Compound & Theory & Shortest distance to an Cl atom at the most stable adsorption site [Å] & Vertical adatom height in the most favourable adsorption site, referenced to the clean surface's outermost atom [Å] & Absolute Hirshfeld spin moment of the adatom at its most stable site [μ_B] \\
\hline
one Pb adatom on Si(111):Cl (one Cl on each surface Si) & r²SCAN+rVV10 & 2.84 & 0.74 & 0.00 \\